Calculated properties

HSE06 on r²SCAN geometries predicts that Ga on Si's site at the C core of the basal 90° Shockley partial in SiC in P63mc (4H polytype, Burgers vector 1/3⟨1-100⟩, line along ⟨11-20⟩, glide plane (0001), core structure: glide set, with the single-period reconstruction, one defect per 12.3 Å of line) (remark: the same calculation in r2SCAN missed its lab check in Si) has a dislocation binding energy for a Fermi level 0.51 eV above the valence band maximum, positive if attractive of 0.73 eV and a dislocation binding energy for a Fermi level 2.61 eV above the valence band maximum, positive if attractive of 0.50 eV.